According to LDA, the Se_Cl defect in yttrium oxychloride (YOCl) in P4/nmm, No. 129 (biaxial ε∥ = -1.5% on (001), doping level 1/8) has a net spin magnetisation per cell of 1 μ_B and a maximum local spin moment of 0.688 μ_B.
According to HSE06@PBE, a sheet of HfPtS4 in P2/m (3 layers) has a valence band maximum below the vacuum level of 6.45 eV.
According to PBE+D3, a wurtzite aluminum antimonide(11-20) slab (6.5 Å slab) (remark: doubtful: it includes the strain energy of another functional's geometry) has a surface energy γ of 0.67 J/m².
At the PBE+D3(BJ) level, the neutral Li_i defect in Se8SnTaTi2 in P2/m, No. 10 (relative to the pure elements, supercell of 24 atoms) shows a formation energy E_f of -1.86 eV.
At the PBE0 level, the neutral Sc_Al defect (site 2 of 2) in Al2InN6Sc3 in C2, No. 5 (36 atoms/cell) shows a computed largest Eg near the Fermi energy of 3.095 eV and a computed HOMO-LUMO energy gap ΔEHL of 3.095 eV.
According to PBE+D3(BJ), the neutral V_As defect in AsBiBrNa in R3m, No. 160 (relative to the pure elements, supercell of 28 atoms) has a formation energy E_f of 1.81 eV.
According to PBE+D4, MgZn2Cd3O6 in P3m1 has a computed energy band gap of 0.25 eV.
According to PBE, a wurtzite gallium(III) phosphide(11-20) slab in P6_3mc, No. 186 (7.8 Å slab) has a valence band maximum below the vacuum level of 5.55 eV. Measurements on GaP (F-43m) find an ionisation energy of 5.86 eV.